First-principles data

Compound  Space group  Case  Theory  Remark  Result  experimental value
CuInSnTe4  Imma, orthorhombic  -  MACE-MPA-0 (machine-learned potential)  -  formation energy -0.19 eV/atom  -
Ba2AlGeP  P2_1/m, monoclinic  -  SG4  -  bulk modulus 23 GPa  -
PtNi4Al5  P4/m, tetragonal  -3% biaxial strain in the (001) plane  DFT (PBEsol)  -  volume 12.2 Å³/atom  -
Ru2Co3Ag3  Pmm2, orthorhombic  -  HSE06 hybrid DFT  -  density of states within about 0.2 eV of the Fermi level 0.315 states/eV per atom; spin polarisation near the Fermi level -33.99 %; largest spin moment on one atom 2.311 μB  -
Nb2SbO7F  Cmmm, orthorhombic  -3% biaxial strain in the (001) plane  DFT (PBEsol)  doubtful  electron effective mass 0.38 m_e  -
Ag4NiIn3  P2/m, monoclinic  -  DFT (PBEsol)  -  density 9.674 g/cm³; mean distance to the nearest neighbour 2.752 Å; lattice constant a 4.510 Å; lattice constant b 3.532 Å; lattice constant c 9.046 Å; β of the conventional cell 96.15 °  -
TaW5Mo4  P4/mmm  +3% biaxial strain in the (001) plane  rSCAN  doubtful  density of states within about 0.2 eV of the Fermi level 0.499 states/eV per atom  -
Zn2Ta3O8  C2/m  -  HSE06 hybrid DFT  -  calculated band gap 0.00 eV  -
Rb2InBiCl6  Fm-3m, cubic  -  HSE06 hybrid DFT  -  density 3.207 g/cm³; mean distance to the nearest neighbour 2.993 Å; lattice constant a 11.36 Å; mean distance from the Cl site to its 2 nearest neighbours 2.839 Å  -
PbHfSiO5  C2/c  -  r2SCAN meta-GGA  -  shortest distance from O to its first shell of neighbours 1.637 Å; longest distance from O to its first shell of neighbours 1.996 Å  -
Ti2Mo2C3  R-3m, rhombohedral  -  r2SCAN meta-GGA  -  density of states within about 0.2 eV of the Fermi level 0.518 states/eV per atom  -
CsCl-type CoAl  -  -  r2SCAN meta-GGA  -  lattice constant a 2.823 Å; density 6.340 g/cm³; mean distance to the nearest neighbour 2.445 Å  a = 2.85 Å (CsCl type), density = 6.07 g/cm³ (pycnometric)
Nb3Cr2  I4/mmm  -  optB88-vdW  -  density of states within about 0.2 eV of the Fermi level 0.971 states/eV per atom  -
As4SO7  P-1  -  HSE06+D3  -  density 3.519 g/cm³; mean distance to the nearest neighbour 1.749 Å; lattice constant a 7.026 Å; lattice constant b 7.287 Å; lattice constant c 8.622 Å; mean distance from the As site to its first shell of neighbours 1.766 Å  -
TaTi3V6W2  R-3m  R-3m order with 50% unlike pairs  SevenNet-l3i5 (machine-learned potential)  -  shear modulus (Hill average) 42.88 GPa; Young's modulus (Hill average) 120.0 GPa; highest zone-centre vibration of the computed cell 287.4 cm⁻¹; energy relative to the R3m order 0.928 meV/atom; Poisson's ratio (Hill average) 0.399; longitudinal speed of sound in a polycrystal 5.353 km/s  -
InGa3N3Sb  Cm, monoclinic  on the lattice of InAl3N3Sb  OFR2  -  calculated band gap 0.00 eV  -
SrPtP6  C2/m, monoclinic  -  SOGGA  -  volume 20.3 Å³/atom  -
A15 Cr3Pt  Pm-3n, cubic  at 2.5 GPa  r2SCAN+rVV10  -  density of states within about 0.2 eV of the Fermi level 1.386 states/eV per atom  -
Ge2SSe  Pmn2_1, orthorhombic  +1.6% biaxial strain in the (010) plane  DFT-LDA  doubtful: it relaxed to a cell whose proportions differ from the given one's by over 8%  hole mass (harmonic mean over directions) 0.300 m_e; energy relative to the unstrained cell 3.206 meV/atom; mean in-plane stress, positive in tension 1.751 GPa  -
YNi4GaAl2  R-3m  -  HSE06 hybrid DFT  -  volume 14.4 Å³/atom  -
Zr2AuIn3  R-3m, rhombohedral  -  HSE06 hybrid DFT  -  density of states within about 0.2 eV of the Fermi level 0.391 states/eV per atom  -
BeZn3Se4  P-43m  +1.5% uniaxial strain along [001]  DFT-LDA  -  hole mass (harmonic mean over directions) 0.296 m_e  -
Cs2NpCl6  Fm-3m, cubic  -  PET-OMat-S+D3(BJ) (machine-learned potential)  -  formation energy -2.15 eV/atom  Cs2NpCl6 (P-3m1): formation enthalpy = -1976.2 kJ/mol, or -2.2758 eV/atom (298.15 K)
TaNbI6Br2  C2, monoclinic  -0.75% uniaxial strain along [010]  r2SCAN+D3(BJ)  doubtful  hole mass (harmonic mean over directions) 0.716 m_e  -
Ba2PbUO6  Fm-3m, cubic  -  optB86b-vdW  -  hole mass (harmonic mean over directions) 1.767 m_e  -
Ti6IrCo  I4/mmm  -  MACE-MPA-0 (machine-learned potential)  -  volume 15.6 Å³/atom  -
Ta3Ru4Cu  Pmmm  -  r2SCAN meta-GGA  -  lattice constant a 3.232 Å; lattice constant b 4.316 Å; lattice constant c 8.647 Å; density 13.91 g/cm³; mean distance to the nearest neighbour 2.628 Å; shortest distance from Ta to its first shell of neighbours 2.554 Å  -
SnC9Si2  P-4m2, tetragonal  +3.6% uniaxial strain along [110]  r2SCAN meta-GGA  -  density of states within about 0.4 eV of the Fermi level 0.029 states/eV per atom; energy relative to the unstrained cell 14.05 meV/atom; uniaxial stress, positive in tension 14.90 GPa  -
RhPdIn2  P4/mmm, tetragonal  started as P4/mmm (form 1)  vdW-DF-cx  -  density of states within about 0.4 eV of the Fermi level 0.457 states/eV per atom  -
CoNi5  C2/m  -  DFT (PBEsol)  -  volume 10.4 Å³/atom  -
CsMg3CdSb3  Pmm2, orthorhombic  -  EV93  doubtful  mean electronic relative permittivity 8.983; long-wavelength refractive index (mean over directions) 2.997  -
Sr2In6Pb  P-3m1  -  OFR2  doubtful: it includes the strain energy of another functional's geometry  formation energy -0.35 eV/atom  -